DFT results

We ran r²SCAN on HSE06 geometries on an Al atom occupying a Ga lattice site complexed with a Mn atom occupying a Ga lattice site (Al_Ga–Mn_Ga) in wurtzite GaN (charge 0, spin 2, about Cs symmetry, nucleus: Ga with 4 N at 1.94 to 1.97 Å, 3.15 Å from the atom with the most spin, mean of 2 alike) and found that its ⁶⁹Ga quadrupolar coupling constant C_Q is 5.20 MHz and its net unpaired spin inside the atomic Voronoi polyhedron is 0.005 electrons. We ran DFT-HSE06 on C on O's site next to Sn on Hf's site in monoclinic HfO2 [P21/c] (on the O site with 3 Hf neighbours at a mean 2.08 Å, net spin 2 μB at charge 0 and 1 μB at charge -1, in a metastable form at charge -1) (remark: one charge is never the lowest (negative U); the spin is unsure; the host also self-traps holes; such energies were too low in their lab check) and found that its vertical emission energy for radiative hole capture at charge state -1 is 2.13 eV and its E_abs for hole photoemission to the valence band from q = 0 (vertical) is 4.22 eV. When a Zn atom (bonded to 4 O; 3.21 Å from the defect) at an O vacancy holding two H (charge 0; as two H on metals; the missing O was bonded to 1 Ga and 3 Zn; nearest metals Zn at 2.0 Å, Ga at 2.2 Å, Zn at 2.3 Å, Zn at 2.3 Å and Ga at 3.3 Å) in amorphous Ga-Zn oxide (Ga:Zn = 1:2) is calculated with HSE06 on r²SCAN geometries (remark: such values missed their lab check; a learned potential made the glass; the sign means little, as η is near 1), the electric quadrupole interaction constant C_Q(⁶⁷Zn) is 32.1 MHz. We ran r²SCAN+rVV10 on In/Pt(100) (single adatom) and found that its energy change when the adatom swaps with a surface atom is 0.354 eV.